[r²SCAN+DMFT at 600 K with a fixed double counting, paramagnetic] Na4Li2ZrTi3Te9 [No. 156], double counting: fixed, bands: r2scan, kelvin: 600: PM-state E_gap (DMFT) = 0.0 eV, maximum single-axis long-lived local moment of the paramagnetic phase from DMFT = 1.05 Bohr magnetons, largest DMFT instantaneous on-site magnetic moment (z component) = 1.70 Bohr magnetons
[r²SCAN+DMFT at 600 K with a fixed double counting, paramagnetic] nickel cobalt selenide (NiCoSe4) [No. 14], double counting: fixed, bands: r2scan, kelvin: 600: PM-state E_gap (DMFT) = 0.0 eV, maximum single-axis long-lived local moment of the paramagnetic phase from DMFT = 0.34 Bohr magnetons, largest DMFT instantaneous on-site magnetic moment (z component) = 1.37 Bohr magnetons
[r²SCAN+DMFT at 600 K with a fixed double counting, paramagnetic] HfNbMn4 [R3m], double counting: fixed, bands: r2scan, kelvin: 600: PM-state E_gap (DMFT) = 0.0 eV, maximum single-axis long-lived local moment of the paramagnetic phase from DMFT = 1.05 Bohr magnetons, largest DMFT instantaneous on-site magnetic moment (z component) = 2.30 Bohr magnetons
[PBEsol+DMFT at 600 K with a fixed double counting, paramagnetic] niobium vanadium arsenide (NbV2As3) [No. 187], double counting: fixed, kelvin: 600: PM-state E_gap (DMFT) = 0.0 eV, effective mass enhancement from dynamical mean-field theory = 2.70, DMFT Sommerfeld coefficient per mole of formula units = 32.7 mJ/(mol K²), maximum single-axis long-lived local moment of the paramagnetic phase from DMFT = 1.20 Bohr magnetons, largest DMFT instantaneous on-site magnetic moment (z component) = 2.20 Bohr magnetons